Calculated properties

Crystal & Case & Functional & Remark & Quadrupole coupling C_Q of ¹¹⁵In [MHz] & Field-gradient asymmetry η \\
\hline
InGaZnO$_4$ (amorphous) & In atom (bonded to 5 O; 2.64 Å from the defect) at an O vacancy (charge 0; the missing O was bonded to 3 In and 1 Zn; nearest metals In at 1.7 Å, Zn at 1.7 Å, In at 2.3 Å, In at 2.6 Å and Ga at 3.6 Å) & r2SCAN & such values missed their lab check, which had only other elements; a learned potential made the glass & 284 & 0.15 \\